Computed values

We ran HSE06 on a defect pair of substitutional Cl on the C site and substitutional Al on the Si site in 4H-SiC (4H polytype, charge +1, spin 1/2, on the hexagonal site of C and the hexagonal site of Si, about Cs symmetry, nucleus: Si with 3 C at 1.83 Å, 1 Cl at 2.48 Å and 3 Si at 2.62 to 2.64 Å, with the most spin) and found that its net spin within the atom's Voronoi cell is 0.309 electrons, its Ns↑ − Ns↓ in the atom's PAW sphere is 0.015 electrons, its p-projected spin magnetization within the atom's PAW sphere is 0.132 electrons and its integrated d spin density inside the atomic PAW sphere is 0.013 electrons. When a defect pair of interstitial H and substitutional Y on the Hf site in polar orthorhombic HfO2 (Pca2_1, #29) (charge +1, spin 1/2, about C1 symmetry, nucleus: Y with 8 O at 2.14 to 3.06 Å and 1 H at 2.75 Å, part of the defect, 2.39 Å from the atom with the most spin) is calculated with DD-PBE0 on HSE06 geometries (remark: the electron may be partly the host's own), the net spin within the atom's Voronoi cell is -0.001 electrons.